## Ca$_{2}$AuSbS$_{4}$ [Pmmm], at 1.5 GPa
PBE results
density of states within about 0.2 eV of the Fermi level: 0.115 states/eV per atom

## In$_{3}$Al$_{2}$BN$_{6}$ [Cm]
PET-OMAD-S (machine-learned potential) results
formation energy: -0.41 eV/atom

## Hg3SSeTe [#44], using the Pb3SSeTe cell parameters
PBEsol results
remark: doubtful
density of states within about 0.2 eV of the Fermi level: 0.357 states/eV per atom

## ZnHgSeTe [P3m1]
MACE-MPA-0 (machine-learned potential) results
lowest optical phonon at the zone centre (negative if imaginary): 30.86 cm⁻¹

## Ag$_{2}$Cu$_{3}$NiSn$_{2}$ [R3m]
LDA results
density of states within about 0.2 eV of the Fermi level: 0.351 states/eV per atom

## ZrNbCN [Pmm2]
PBE results
formation energy: -0.64 eV/atom

## Nb$_{3}$Zn [Pmm2]
PBEsol results
formation energy: 0.13 eV/atom

## zinc blende AlAs, +1.5% biaxial strain in the (001) plane, other dimensions held
PBE results
static dielectric constant: 12.0
lab value: unstrained AlAs (F-43m): static permittivity 10.06 (300 K)

## TeBr$_{2}$ [P4$_{2}$/mnm], at 1 GPa
r2SCAN+D3(BJ) results
computed band gap: 0.97 eV

## LiInBiCl [P$\bar{6}$m2]
PBEsol results
mean Fermi velocity: 3.219 10⁵ m/s

## Sc$_{4}$InN$_{5}$ [R$\bar{3}$m], +3% biaxial strain in the (0001) plane
r²SCAN results
lattice constant a: 3.315 Å
lattice constant c: 38.62 Å
density: 4.944 g/cm³
mean distance to the nearest neighbour: 2.297 Å
shortest distance from In to its first shell of neighbours: 2.345 Å
longest distance from In to its first shell of neighbours: 2.345 Å

## LiScN2I2 [No. 14]
PET-MAD-S 1.6 (machine-learned potential) results
bulk modulus: 34 GPa

## TaMoRhCo [Pmmm], at 7.5 GPa
PBE results
lattice constant a: 3.832 Å
lattice constant b: 3.876 Å
lattice constant c: 3.788 Å
density: 12.95 g/cm³
mean distance to the nearest neighbour: 2.694 Å
mean distance from the Mo site to its 12 nearest neighbours: 2.710 Å

## InAlSb$_{2}$ [P$\bar{4}$m2]
PBE+D4 results
remark: without LO-TO splitting
highest zone-center phonon: 311 cm-1

## HgZnS$_{2}$ [P6$_{3}$mc]
WC results
volume: 22.5 Å³/atom

## CuAl [Pm$\bar{3}$m]
PBE results
density of states within about 0.2 eV of the Fermi level: 0.345 states/eV per atom
mean Fermi velocity: 8.955 10⁵ m/s